Within DFT-LDA, V_Ta (q = 0) (site 2 of 2) in WNbTa2S8 (Pmm2) (24-atom cell, μi = μi(pure element)) (remark: doubtful: it includes the strain energy of another functional's geometry) is found to have a defect formation energy of 5.78 eV.
A neutral Zr vacancy in Zr2InGa2 (P4/mbm) (30-atom cell, from the pure elements) was studied in r2SCAN+SOC (remark: doubtful: it includes the strain energy of another functional's geometry), where its defect formation energy equals 2.44 eV.
V_F (q = 0) (site 1 of 2) in PbGe2F6 (C2/m) (36-atom cell, μi = μi(pure element)) was studied in r2SCAN meta-GGA, where its defect formation energy equals 4.87 eV.
V_N (q = 0) (site 3 of 4) in AlInN2 (Pmn21) (32-atom cell, μi = μi(pure element)) was studied in r2SCAN meta-GGA, where its defect formation energy equals 4.59 eV.
V_Si (q = 0) (site 1 of 8) in Sn3Ge3Si8 (P1) (42-atom cell, μi = μi(pure element)) was studied in SG4 (remark: doubtful: it includes the strain energy of another functional's geometry), where its defect formation energy equals 2.89 eV.
A neutral Ge vacancy in Ti6Ge2Si (P31m) (54-atom cell, from the pure elements) was studied in DFT (PBEsol), where its defect formation energy equals 3.82 eV.
O_i (q = 0) in WCoSrBaO6 (F-43m) (40-atom cell, μi = μi(pure element)) was studied in DFT-LDA (remark: not the ground state; doubtful: it includes the strain energy of another functional's geometry), where its defect formation energy equals 0.90 eV.
Within PET-MAD-S 1.6 (machine-learned potential), a neutral Ge vacancy (site 1 of 7) in Ge7C (Imm2) (32-atom cell, Ge-rich) is found to have a defect formation energy of 2.03 eV.
V_S (q = 0) (next to 6 Ti) in Ti3ZrC2S2 (P3m1) (32-atom cell, μi = μi(pure element)) was studied in SevenNet-0 (machine-learned potential), where its defect formation energy equals 3.07 eV.
Within DFT-LDA, a neutral As vacancy (site 2 of 6) in GaAl6PAs6 (R3m) (42-atom cell, from the pure elements) (remark: doubtful: it includes the strain energy of another functional's geometry) is found to have a defect formation energy of 4.11 eV.
Sc_Pd (q = 0) in AgPdSc2 (Fm-3m) (32-atom cell, μi = μi(pure element)) was studied in r2SCAN+SOC, where its defect formation energy equals 2.54 eV.
Within DFT-LDA, Ga_i (q = 0) in Al4Ga3ZnCa2 (P-4m2) (30-atom cell, μi = μi(pure element)) (remark: doubtful: it includes the strain energy of another functional's geometry) is found to have a defect formation energy of 1.58 eV.